Crystal & Space group & Theory & Result \\
\hline
Pd$_{2}$CaF$_{6}$ & No. 15 & r2SCAN & hull distance 107 meV atom⁻¹; cohesion energy 3.98 eV/atom; ρ$_{calc}$ 4.44 g/cm^3 \\
Cs2NpSe3 & C2/m & r2SCAN+rVV10 & hull distance 0.0 meV atom⁻¹; cohesion energy 4.02 eV/atom; ρ$_{calc}$ 5.69 g/cm^3; DFT+SOC formation energy -1.588 eV/atom \\